GGA-PBEsol predicts that a supported Nb_6 cluster on bare θ-TaN(0001), Ta-terminated (adsorbed without reacting with the surface) (remark: the same calculation in r2SCAN+rVV10 missed its lab check; a larger cell may hold a lower, longer shape) has an energy difference between heaped or upright and flat-lying structures (former minus latter) of 0.35 eV.
rev-vdW-DF2 gives an adsorbed Sb4 cluster on fully H-capped 4H-SiC(0001) (one Si–H bond per top-layer Si) (adsorbed without reacting with the surface) (remark: the same calculation in r2SCAN+rVV10 missed its lab check) an energy difference between heaped or upright and flat-lying structures (former minus latter) of -1.78 eV.